Computed values

[RPBE//rev-vdW-DF2] CC(O)CCHO* + O* -> CC(O)CCO* + OH* on Ir (100) (remark: a much lower path may exist): activation barrier from the separately adsorbed reactants = 1.17 eV
[optB88-vdW//rev-vdW-DF2] surface reaction H2O* + O* → 2 OH* on an Ru(10-15) slab precovered with 8.9 O adatoms per nm², 1.35 nm² cell (remark: the same calculation in rev-vdW-DF2 missed its lab check on clean surfaces' barriers; the layer rearranges into a higher form than its reference, and a lower one may exist; the search may have missed a lower arrangement of the layer): activation barrier from the separately adsorbed reactants = 0.43 eV, reverse activation barrier from the separately adsorbed products = 0.53 eV, energy of the transition state less that on the clean surface, both relative to the gas = 1.04 eV
[RPBE//rev-vdW-DF2] Langmuir–Hinshelwood step cyclo[C(O)CHCH2CHCHCHCHCH](a) + O(a) → cyclo[C(O)CCH2CHCHCHCHCH](a) + OH(a) over Rh(100): activation barrier from the separately adsorbed reactants = 1.01 eV